Computed values

According to GGA-PBEsol, the (010) CrNb$_{2}$CN$_{2}$ surface (Imm2) (8.6 Å thick layer) has a magnetic moment per atom of 0.25 μ_B/atom.
At the r²SCAN+rVV10 level, the (001) K2NiF4-type Sr$_{2}$VO$_{4}$ surface (6.3 Å thick layer) shows a magnetic moment per atom of 0.14 μ_B/atom.
At the GGA-PBE level, the (110) surface of Fe3Ni2 (I4/mmm) (3.5 Å film) shows a magnetic moment per atom of 2.05 μ_B/atom.
According to vdW-DF-cx, the (11-20) LiCrSSe surface (R3m) (3.6 Å thick layer) has a magnetic moment per atom of 0.75 μ_B/atom.
According to RPBE, Co (Fm-3m) has a magnetic moment per atom of 1.68 μ_B/atom. Measurements on it find a saturation moment per atom of 1.7 μB (fcc, bulk phase value).
At the r²SCAN level, a film, in (11-20) orientation, of HfSiC$_{2}$ (≈10-Å-thick layer with the outermost Hf substituted by V, indices in the ordered crystal's lattice basis) shows a magnetic moment per atom of 0.08 μ_B/atom.
At the GGA-PBEsol level, CuFeSe$_{2}$ (P3m1) shows a magnetic moment per atom of 0.93 μ_B/atom.
According to r²SCAN+rVV10, the (10-10) NiAs-type CrSb surface (6.8 Å thick layer) has a magnetic moment per atom of 1.53 μ_B/atom.
At the RPBE level, a film, in (0001) orientation, of FeCo$_{2}$ (approx. thickness: 12 Å, orientation: {111} (parent cubic basis), substitution: Pt for outermost Co) shows a magnetic moment per atom of 1.56 μ_B/atom.
At the LDA level, TiCrN$_{2}$ (P4/mmm) shows a magnetic moment per atom of 0.58 μ_B/atom.
At the PBE+D2 level, a film, in (001) orientation, of MgFe$_{2}$O$_{3}$ (≈13 Å thick, Fe → Mn substitution at the outermost Fe sites) shows a magnetic moment per atom of 0.78 μ_B/atom.
At the GGA-PBEsol level, MoRu$_{2}$IrO$_{8}$ (Pm) (remark: doubtful: the cell isn't fully relaxed) shows a magnetic moment per atom of 0.00 μ_B/atom.